Computed values

Sr2HfSnO6 [Fm-3m] / PBE0@PBE / calculated energy band gap 6.54 eV